Computed values

At the r2SCAN meta-GGA level, a neutral N vacancy (V_N) (site 1 of 3) in In5N3P2 (space group R3m) (30-atom cell) shows a density of states within about 0.4 eV of the Fermi level of 0.147 states/eV per atom.

At the DFT (PBEsol) level, a Zn-for-Si substitution (Zn_Si) (site 2 of 4) in Pd3NiSi4 (space group Pm) (1 in 16) shows a substitution energy of 0.10 eV.

According to r2SCAN meta-GGA, a neutral Pd vacancy (V_Pd) (next to 2 In, 8 Pd and 2 Ti) in TiPd6In (space group P4/mmm) (32-atom cell) has a mean outward shift of the defect site's first shell of neighbours of -0.046 Å and a largest shift of a host atom of 0.141 Å.

According to mBEEF, the (110) surface of LaPd2GeSb (space group P4/nmm) (8.9 Å film) has a density of states within about 0.2 eV of the Fermi level of 0.559 states/eV per atom.

According to r2SCAN meta-GGA, the (1 0 1) Rh2NiAl3 surface (space group P4/mmm) (11.2 Å film) has a work function of 3.93 eV.

According to HSE06 hybrid DFT, the (1 1 0) NbIr4Al5 surface (space group P4/mmm) (4.2 Å film) has a calculated band gap of 0.00 eV.

At the DFT (PBEsol) level, the (10-10) LaPdHg surface (space group P-62m) (13.4 Å film) shows a calculated band gap of 0.00 eV.

According to HSE06 hybrid DFT, the (1 1 0) TiRuO3 surface (space group P21/m) (10.8 Å film) has a calculated band gap of 1.89 eV.

At the r2SCAN meta-GGA level, a neutral Al antisite on the Nb site (Al_Nb) in Nb2NiAl3 (space group P63/mmc) (36-atom cell, from the pure elements) shows a formation energy of 1.56 eV.

At the r2SCAN+rVV10 level, an isolated sheet of PtNb2Te6 (space group C2/m) (1 layer) shows a work function of 4.78 eV.

According to r2SCAN meta-GGA, a neutral Ca vacancy (V_Ca) in CaMg2Au2 (space group P4/mmm) (30-atom cell) has a density of states within about 0.4 eV of the Fermi level of 0.414 states/eV per atom.

According to rVV10, an isolated sheet of MoSSe (space group Pnnm) (2 layers) has a cleavage energy of 0.48 J/m2.

At the r2SCAN+rVV10 level, a P-for-O substitution (P_O) (site 2 of 2) in Ca2MgO3 (space group Immm) (1 in 15) shows a net spin moment of the cell of 1 μB and a largest spin moment on one atom of 0.416 μB.

According to PET-OMAD-S (machine-learned potential), a Hf-for-Ta substitution (Hf_Ta) (8-fold site) in Ta2NbW4 (space group Cm) (1 in 8) has a substitution energy of 0.58 eV.

According to HSE06 hybrid DFT, an isolated sheet of GaCl3 has an ionization potential of 8.94 eV.

At the r2SCAN meta-GGA level, a neutral Mg vacancy in Mg2NiCu3 (space group R-3m) (24-atom cell) shows a density of states within about 0.4 eV of the Fermi level of 0.413 states/eV per atom.

At the PET-OMat-S (machine-learned potential) level, Ag3Br4Cl (space group Cm) shows a formation energy of -0.46 eV/atom.

According to r2SCAN meta-GGA, an isolated sheet of MgZnBi (remark: doubtful) has a work function of 3.96 eV.

According to PBEsol+SOC, a Fe-for-Ge substitution (Fe_Ge) in post-perovskite MgGeO3 (25% Fe) has a net spin moment of the cell of 1.999 μB, a largest spin moment on one atom of 1.645 μB and a largest orbital moment on one atom, in size of 0.020 μB.

At the DFT (PBEsol) level, the (1 0 1) Ni2TlSe2 surface (space group I4/mmm) (7.3 Å film) shows a density of states within about 0.2 eV of the Fermi level of 0.925 states/eV per atom.

At the HSE12 level, the (10-10) Sc3RhGa3Si2 surface (space group P-62m) (17.0 Å film) shows a work function of 3.60 eV.

At the r2SCAN+D4 level, a S-for-Se substitution (S_Se) in Mg2CuGaSe4 (space group I-42m) (1 in 20) shows a calculated widest gap near the Fermi level of 1.454 eV and a calculated gap between filled and empty levels of 1.454 eV.

According to SG4, the (0 1 0) Sr3In4Ga2 surface (space group C2/m) (9.7 Å film) has a work function of 3.45 eV.

According to SCAN+rVV10, FeCo3Ga2 (space group P4/mmm) has a density of states within about 0.2 eV of the Fermi level of 0.344 states/eV per atom, a spin polarisation near the Fermi level of 31.77 % and a largest spin moment on one atom of 2.957 μB.

According to r2SCAN meta-GGA, V substituting for Cr in Rb2NaCrCl6 (space group Fm-3m) (1 in 4) (remark: doubtful: it includes the strain energy of another functional's geometry) has a substitution energy of -0.24 eV.

At the DFT-LDA level, the (0001) Pt2In3 surface (space group P-3m1) (16.6 Å film) (remark: doubtful) shows a work function of 4.27 eV.

According to r2SCAN meta-GGA, a Si-for-In substitution (Si_In) in D019 Ti3In (1 in 6) has a substitution energy of -1.06 eV.

According to DFT (PBEsol), Mg2SiO4 (space group P-3m1) has a calculated widest gap near the Fermi level of 4.681 eV and a calculated gap between filled and empty levels of 4.681 eV. Experimentally, Mg2SiO4 (forsterite, Pnma) has an optical gap of 7.5 eV (single crystal, onset of absorption, possibly excitonic, band gap may be higher, optical transmission).

At the r2SCAN+rVV10 level, a Fe-for-Pt substitution (Fe_Pt) in Zr3Pt2AuAl3 (space group P31m) (1 in 6) shows a density of states within about 0.4 eV of the Fermi level of 0.423 states/eV per atom.

According to DFT (PBEsol), a Hf-for-Ti substitution (Hf_Ti) in Ti3Ni2Au3 (space group P-62m) (1 in 9) (remark: doubtful: the average over energy may be far from the value at the Fermi level itself, and can even change the other way) has a density of states within about 0.4 eV of the Fermi level of 0.845 states/eV per atom.

At the HSE06 hybrid DFT level, the (0 1 0) HT-TiPtGe surface (5.8 Å film) (remark: doubtful: it includes the strain energy of another functional's geometry) shows a surface energy of 2.15 J/m2.

At the DFT (PBEsol) level, a Cs-for-K substitution (Cs_K) in K2HfNbO6 (space group Fm-3m) (1 in 8) shows a substitution energy of 0.94 eV.